Simulation summary

Compound	Space group	Case	expt.	Theory	Remark	Heat of formation [eV per atom]
Fe2LaAsN	Cmcm	-	-	PET-OMat-S (machine-learned potential)	-	-0.7
Ru3Ga4 intermetallic	C2/m	-	-	MACE-MPA-0 (machine-learned potential)	-	-0.1
Y2Sc3InN6 (yttrium scandium indium nitride)	C2/m	-	-	PET-OMat-S (machine-learned potential)	-	-1.5
PtCoNi2Al4 intermetallic	P4mm	-	-	GGA-PBE	-	-0.7
ScGe2SbS5	P3m1	-	-	r²SCAN+rVV10	-	-0.8
LaYTa2O8 (lanthanum yttrium tantalum oxide)	Cm	-	-	GGA-PBEsol	-	-3.2
TiSi	Cmmm	-	TiSi (orthorhombic, Pnma): formation enthalpy -39.2 kcal/mol	DFT-LDA	-	-0.6
GaTlGe2Te2	R3m	-	-	PBE+D3(BJ)	-	-0.1
NbVN2 (niobium vanadium nitride)	Pmm2	-	-	TPSS	-	-1.1
BiSbSe2Te	R3m	ultrathin sheet, 1L	-	SevenNet-0+D3(BJ) (machine-learned potential)	-	-0.2
MoPI	P63mc	ultrathin sheet, 1L	-	DFT-LDA	doubtful: it includes the strain energy of another functional's geometry	0.0
Sn2Ta2Se7S	-	ultrathin sheet	-	GGA-PBEsol	-	-0.5
V2Ta2C3N	Fmm2	-	-	GGA-PBEsol	-	-0.4
ordered Sn0.25Si0.75C	Cm	-	-	GGA-PBE	doubtful: it includes the strain energy of another functional's geometry	0.7
ordered In0.5Ga0.5Se	R3m	ultrathin sheet, 1L	-	PET-OMat-S+D3(BJ) (machine-learned potential)	-	-0.4
Ti2FeS2Se2	C2/m	-	-	PET-OMat-S (machine-learned potential)	-	-1.0